First-principles data

near-interfacial H_i defect in an a-HfO2/a-SiO2 stack (4.0 Å from interface 1 in a-HfO2, bonded to 1 O for q = +2 and to 3 Hf for q = -1) was studied in HSE (remark: one site in one model; a metastable level; the glass itself may hold the carrier; the H stays a proton, with its electrons on the stack's own atoms; this method missed its lab check), where its (+1/0) charge transition level above the a-HfO2 VBM equals 5.50 eV, its thermodynamic transition level (+1/0), energy below the conduction band minimum of amorphous HfO2 equals 0.06 eV, its (+1/0) charge transition level above the a-SiO2 VBM equals 6.26 eV and its thermodynamic transition level (+1/0), energy below the conduction band minimum of amorphous SiO2 equals 1.21 eV. O vacancy with 2 added H atoms near the amorphous HfO2/amorphous Al2O3 interface (a-Al2O3 side of interface 1, d = 0.1 Å) was studied in TASK (remark: one site in one model; a metastable level in HSE06; the passivant doesn't stay bonded at the defect; includes a wider rearrangement of the stack; the same calculation in HSE06 missed its lab check), where its (+4/+3) charge transition level above the a-HfO2 VBM equals 4.94 eV and its (+3/+2) charge transition level above the a-HfO2 VBM equals 0.05 eV.